Simulation summary

[HSE06] single oxygen vacancy near the interface between (100)-oriented orthorhombic HfO₂ and the amorphous SiO₂ beneath it, z = 4.6 Å into a-SiO₂ (z = 0 at interface 2), bonding neighbors: 2 Si (remark: one site in one model; a metastable level; this method missed its lab check; includes rebonding): optical (+1 → 0) transition level above the o-HfO₂ VBM = 5.75 eV, reorganization energy in the final charge state, q = +1 → 0 = 5.01 eV, mass-weighted displacement ΔQ between charge states +1 and 0 = 12.9 amu^½ Å